Simulation summary

According to r2SCAN+rVV10 with HSE06 band edges, TiO2(101) [I41/amd] on CaGe2O5(10-1) [P-1] has a valence band lineup (TiO2 measured from CaGe2O5) of -0.657 eV and a conduction band lineup (TiO2 measured from CaGe2O5) of -1.73 eV.
At the r2SCAN+rVV10 with HSE06 band edges level, F-43m SiC(110) on Fd-3m La2Hf2O7(110) shows a valence band lineup (SiC measured from La2Hf2O7) of 1.35 eV and a conduction band lineup (SiC measured from La2Hf2O7) of -2.33 eV.
According to r2SCAN+rVV10, Fm-3m Pd(111) on Pm-3m NdB6(111) has a work of separation of 3.20 J/m², a shortest distance across the interface of 2.10 Å and a contact potential difference Φ(Pd) − Φ(NdB6) of 1.16 eV.
According to r2SCAN+rVV10, MoSi2(001) [I4/mmm] on Bi4Te3(01-15) [R-3m] (remark: this method failed a lab check: work of separation) has a work of separation of 1.22 J/m².
According to r2SCAN+rVV10 with HSE06 band edges, SrCN2(01-12) [R-3m] on GaN(11-20) [P63mc] has a valence band lineup (SrCN2 measured from GaN) of -0.312 eV and a conduction band lineup (SrCN2 measured from GaN) of 0.897 eV.
According to r2SCAN+rVV10 with HSE06 band edges, WSe2(0001) [P63/mmc] on SrZnO2(001) [Pnma] has a valence band lineup (WSe2 measured from SrZnO2) of 1.25 eV and a conduction band lineup (WSe2 measured from SrZnO2) of -1.19 eV.
At the r2SCAN+rVV10 level, TiSb2(101) [I4/mcm] on Cu2ZnSnS4(100) [I-4] shows a shortest distance across the interface of 2.28 Å and an interface dipole potential step ΔV of -0.499 eV.
According to r2SCAN+rVV10, I4/mmm Ba2ZrO4(001) on P-4m2 AlInP2(100) [zincblende (110)] has a work of separation of 0.807 J/m², a shortest distance across the interface of 1.73 Å and an interface dipole potential step ΔV of -2.63 eV.
According to r2SCAN+rVV10, the Au(111)/W2C(101) interface has a work of separation of 2.93 J/m², a W_adh (upper limit 2 × metal surface energy) of 2.45 J/m², an angle of contact of 0 degrees and an interlayer distance at the interface of 1.96 Å.
According to r2SCAN+rVV10 with HSE06 band edges, a Cu(111) [Fm-3m]/Mg2Sn(111) [Fm-3m] stack (remark: this method failed a lab check: a barrier's change between two metals on one substrate) has an n-SBH of -0.0758 eV and a p-SBH of 0.117 eV.
At the r2SCAN+rVV10 level, CaCd2P2(10-11) [P-3m1] on Ca2AsI(0001) [R-3m], lattice match 2 shows a work of separation of 0.260 J/m², a shortest distance across the interface of 3.31 Å and an interface dipole potential step ΔV of 0.0330 eV.
At the r2SCAN+rVV10 level, P4/nmm BaZrN2(001) on F-43m BP(100) shows a work of separation of 1.31 J/m² and a shortest distance across the interface of 1.37 Å.
At the r2SCAN+rVV10 with HSE06 band edges level, a Mg(OH)2/WS2 heterobilayer shows a conduction band lineup (Mg(OH)2 measured from WS2) of 2.83 eV.
According to r2SCAN+rVV10 with HSE06 band edges, P3121 AlAsO4(0001) on P63/mmc Na3P(0001) has a valence band lineup (AlAsO4 measured from Na3P) of -5.05 eV and a conduction band lineup (AlAsO4 measured from Na3P) of 0.0253 eV.
According to r2SCAN+rVV10, Pm-3m YB6(110) on P4mm PbTiO3(100) has a shortest distance across the interface of 1.44 Å and an interface dipole potential step ΔV of 1.94 eV.
At the r2SCAN+rVV10 level, P4/nmm LaCuOS(102) on Pm-3m SrTiO3(100) shows a work of separation of 1.48 J/m², a shortest distance across the interface of 1.94 Å and an interface dipole potential step ΔV of -0.688 eV.
According to r2SCAN+rVV10, TiCoSb(110) [F-43m] on GeTe(110) [Fm-3m], lattice match 4 has a work of separation of 1.66 J/m², a shortest distance across the interface of 2.38 Å and an interface dipole potential step ΔV of -0.569 eV.
According to r2SCAN+rVV10 with HSE06 band edges, BaO(100) [Fm-3m] on SrSe(100) [Fm-3m] has a valence band lineup (BaO measured from SrSe) of -0.623 eV and a conduction band lineup (BaO measured from SrSe) of -0.337 eV.
At the r2SCAN+rVV10 level, PtS(101) [P42/mmc] on InP(110) [F-43m] shows a work of separation of 1.26 J/m², a shortest distance across the interface of 2.19 Å and an interface dipole potential step ΔV of 0.471 eV.
At the r2SCAN+rVV10 with HSE06 band edges level, InGaP2(112) [P-4m2] [zincblende (110)] on InSb(110) [F-43m] shows a valence band lineup (InGaP2 measured from InSb) of -0.692 eV and a conduction band lineup (InGaP2 measured from InSb) of 1.00 eV.
At the r2SCAN+rVV10 with HSE06 band edges level, a HfNBr/GaSe heterobilayer (remark: this method failed a lab check: barrier for holes) shows a valence band lineup (GaSe measured from HfNBr) of 0.665 eV.
According to r2SCAN+rVV10 with HSE06 band edges, a TiN(100) [Fm-3m]/LiRhO2(10-14) [R-3m] stack (remark: this method failed a lab check: a barrier's change between two metals on one substrate) has an n-SBH of 0.462 eV and a p-SBH of 2.92 eV.
At the r2SCAN+rVV10 level, BaTiO3(100) [Amm2] on SrBi2Ta2O9(100) [Cmc21] shows a shortest distance across the interface of 1.98 Å.
At the r2SCAN+rVV10 level, PaAs(100) [Fm-3m] on BaO(100) [Fm-3m], lattice match 2 (remark: this method failed a lab check: work of separation) shows a work of separation of 0.886 J/m².